Simulation summary

formula & symmetry & case & theory & remark & energy of substitution [eV] \\
\hline
tetragonal CoNi$_3$Cu$_4$ & P4mm, tetragonal & lithium on the copper site (site 2 of 3), site fraction 1/16 & r2SCAN+rVV10 & doubtful: it includes the strain energy of another functional's geometry & 0.09 \\